Computed values

formula & space group & case & theory & result \\
\hline
monoclinic InGa4Sb2P3 & Cm, monoclinic & - & r2SCAN & Sb–neighbour distance averaged over the 4 closest atoms 2.638 Å; P–neighbour distance averaged over the 4 closest atoms 2.441 Å \\
rhombohedral Ni5AuSn6 & R-3, rhombohedral & biaxial ε∥ = -0.75%, (0001) plane & vdW-DF-cx & density of states N(E) averaged over approximately EF ± 0.4 eV 0.484 states/eV per atom \\